| Compound | Symmetry | System | Method | Remark | ²⁷Al principal hyperfine constant A_ii (smallest in magnitude) [MHz] | Aluminum-27 A-tensor principal value ranked second by magnitude [MHz] | Largest-magnitude principal component of A(²⁷Al) [MHz] |
|---|---|---|---|---|---|---|---|
| wurtzite AlN | No. 186 | Mo_Al, charge +2, spin 1/2, about Cs symmetry, nucleus: Al with 4 N at 1.87 to 1.96 Å, 3.2 Å from the atom with the most spin, mean of 2 alike | HSE06 | the isotropic part lacks core polarization | 12.2 | 12.8 | 18.5 |
| alpha-Al2O3 | - | nearest-neighbor Zn_Al–V_Al pair, charge -2, spin 1, about C1 symmetry, nucleus: Al with 6 O at 1.83 to 1.96 Å, 4.66 Å from the atom with the most spin | HSE06 | the isotropic part lacks core polarization | -8.84 | -10.7 | -10.9 |